Compound; System; Functional; Bader partial charge of potassium [e]; Hirshfeld moment on K [μ_B]; Total spin moment of the cell [μ_B]; Nearest-neighbor K–S distance [angstrom]; Nearest-neighbor K–Mo distance [angstrom]
single K atom on freestanding monolayer 1H-MoS2 with one Mo and three adjacent S atoms removed from the upper face; as adsorbed, incident from above; r2SCAN+rVV10; 0.89; 0.01; 1; 3.32; 3.64